Computed values

r²SCAN + Boltzmann transport gives Si-terminated C11b MoSi2(101) with a flat, clean surface (cut with its top layer 0.98 Å above the next (Si) layer, primitive surface cell) (remark: this method missed its lab check on pure metals) a fraction of drift momentum lost in surface scattering, 1 - p (0 if specular) of 0.544, an excess resistivity × film thickness per surface, thick-film limit, mean over current directions of 62.18 μΩ cm nm, a surface-scattering contribution to the resistivity–thickness product per surface, thick-film limit, current along [010] of 3.38 μΩ cm nm, a surface-scattering contribution to the resistivity–thickness product per surface, thick-film limit, current along [10-1] of 121.87 μΩ cm nm, a surface diffuseness 1 − p of the unrelaxed structure (0 = fully specular) of 0.544 and a dρ/d(1/t) per surface in the thick-film limit for specularity parameter p = 0 of 114.29 μΩ cm nm.

r²SCAN + Boltzmann transport predicts that fcc Cu(111) under a thin melt-quenched Al2O3 layer (layer of 51 atoms per nm², mean of 2 samples, 89 Å² surface cell) (remark: this method missed its lab check; a learned potential made the layer) has a fraction of drift momentum lost in surface scattering, 1 - p (0 if specular) of 0.646 and a (ρ − ρ_bulk)·d per surface of a thick film of 7.54 μΩ cm nm.